First-principles data

Formula; Symmetry; System; Theory; Remark; Result
InGaSSe; -; 2D form, bilayer, parallel stacking, S over Se; r²SCAN+D3(BJ); doubtful; EA 3.85 eV
AlInGa2Sb4; Pm; 1/1 superlattice; PBE; doubtful: it includes the strain energy of another functional's geometry; E_form -0.12 eV atom⁻¹
AuCuSn2; Pmma; -; r2SCAN; doubtful: it includes the strain energy of another functional's geometry; E_form -0.04 eV atom⁻¹
titanium(IV) selenide (TiSe2); -; 2D form, bilayer, 0° twist, Se over deeper-lying Se; PBE+D3(BJ); -; "electronic DOS in a window of about ±0.2 eV centered on the Fermi energy 0.283 states/eV per atom; adhesion energy between the two layers 0.537 J m⁻²"
Mg2ZnCuO4; P-6m2; 1/1 superlattice; SevenNet-0 (machine-learned potential); -; "elastic modulus C44 70.39 GPa; isotropic Poisson ratio (VRH) 0.384"
CuAgGa2O4; P3m1; 2/2 superlattice; PBE; doubtful: it includes the strain energy of another functional's geometry; E_form -0.91 eV atom⁻¹
LaLuY2O6; P3m1; 1 + 1 superlattice; PBEsol; doubtful: it includes the strain energy of another functional's geometry; E_form -3.64 eV atom⁻¹
NaBiSe2; P3m1; -; PBE; -; "directional harmonic mean hole mass ⟨1/m_h*⟩⁻¹ 0.304 m_e; max. Γ phonon freq. (computed cell) 196.3 cm^-1"
TaVCN; P3m1; -; r2SCAN; -; electronic DOS in a window of about ±0.4 eV centered on the Fermi energy 0.589 states/eV per atom
CrFeCN; P-6m2; 3/3 superlattice; PBE; doubtful; largest single-site spin moment (m_max) 2.045 Bohr magnetons
AgCu3Ni2AlSn; Pmm2; 2/2 superlattice; r²SCAN+rVV10; doubtful: it includes the strain energy of another functional's geometry; E_form -0.07 eV atom⁻¹
Sr2HfTaO6; P4/mmm; 1/1 superlattice; MACE-MPA-0 (machine-learned potential); -; "Voigt–Reuss–Hill shear modulus 79.78 GPa; Young's modulus E in the Hill approximation 206.2 GPa; isotropic Poisson ratio (VRH) 0.292; polycrystalline longitudinal sound velocity 5.985 km/s; polycrystalline transverse sound velocity 3.243 km/s; Debye temperature from elastic wave velocities 449.1 K"